First-principles data

compound; system; method; remark; result
SiHN(CH3)2(ads) → SiN(CH3)2(ads) + H(ads) on hexagonal MoSi2(10-11) (Si termination); -; r²SCAN+rVV10//rev-vdW-DF2; the same calculation in rev-vdW-DF2 missed its lab check; activation barrier relative to the adsorbed reactant 0.99 eV
amorphous InGaZnO4 with a low mass density of 5.24 g cm⁻³; "Zn atom (bonded to 4 O; 3.77 Å from the defect) at an O vacancy holding one H (charge +1; as H on metal; the missing O was bonded to 1 Ga and 2 Zn; nearest metals Ga at 1.9 Å, Zn at 2.1 Å, Zn at 2.2 Å, Zn at 3.0 Å and Ga at 3.0 Å)"; LAK on r²SCAN geometries; "such values missed their lab check; a learned potential made the glass; includes a lasting rearrangement of the glass"; QCC C_Q for Zn-67 23.2 MHz